[DD-PBE0 on HSE06 geometries] β-Si3N4 (P63/m), Fe on Si's site, charge -1, spin 5/2, about Cs symmetry, nucleus: N with 2 Si at 1.68 Å and 1 Fe at 1.90 Å, 1.9 Å from the atom with the most spin: isotropic ¹⁴N hyperfine coupling a = 5.53 MHz, axial ¹⁴N hyperfine coupling b (A∥ = a + 2b) = -0.95 MHz, quadrupole coupling eQVzz/h of ¹⁴N = -1.30 MHz, net spin on the atom (in its Voronoi cell) = 0.177 electrons